First-principles data

Formula  Symmetry  Theory  Result
ZnNa2Cl4  I-4  r²SCANh  cell volume per atom 29 A^3/atom
ZrZnF6  R-3  PBE  cell volume per atom 17 A^3/atom
double perovskite MgPb2TeO6  R-3  r²SCAN  magnetic moment per atom 0.0 μ_B/atom
Ni2F7  Imma  r²SCAN+U  crystal density 3.81 g cm⁻³; energy above the lowest-energy combination of other phases 63 meV per atom; total DOS at the Fermi energy 0.55 per eV per atom
WMnMgBr7  P2/c  r²SCAN+U+rVV10  crystal density 4.25 g cm⁻³; energy above the lowest-energy combination of other phases 28 meV per atom
WCrO3F3  P1  r²SCAN+U  formation energy from the elements -2.6 eV atom⁻¹
FeBa3O5  I4/mcm  r²SCAN  cell volume per atom 17 A^3/atom
Ba3P2  Immm  PBE  magnetic moment per atom 0.0 μ_B/atom